| compound | case | method | remark | result |
|---|---|---|---|---|
| InP(001)/In$_{0.5}$Ga$_{0.5}$As heterostructure with In$_{0.5}$Ga$_{0.5}$As pseudomorphic to InP | at interface 1 | TASK | the alloy is an ordered stand-in; not checked against measurements | conduction band offset (CBM of InP less that of In0.5Ga0.5As) 0.49 eV |
| ML InSe/ML Al$_2$Te$_3$ vdW heterostructure (Al$_2$Te$_3$ in the polar α-In$_2$Se$_3$ phase) | 1×1/1×1 stack, matching strain applied to the polar layer, its 6-fold side facing InSe and its polarization P pointing away | HSE06 on r2SCAN+rVV10 geometries | not checked against measurements | E$_{CBM}$(InSe) − E$_{CBM}$(polar layer) 0.470 eV; vacuum-aligned CBM of InSe (vacuum reference below the polar layer) -2.563 eV |